1. B4 ZnO, Li_Zn-V_Zn complex, Q = -1, S = 1, ~C1: hybrid DFT (HSE06) net spin on all the Li atoms 0.00 electrons, net spin on all the O atoms 1.98 electrons, net spin on all the Zn atoms 0.03 electrons